Calculated properties

cubic WN (Pm-3m, #221), interstitial vanadium
functional: optB86b-vdW on r2SCAN geometries
μ(V): 0 μ_B

tetragonal Nb4N3 (I4/mmm, #139), vacancy-mediated migration of vanadium, occupying the Nb lattice site, associated with a missing Nb atom
functional: optB86b-vdW on r2SCAN geometries
m_V at the TS: 0 μ_B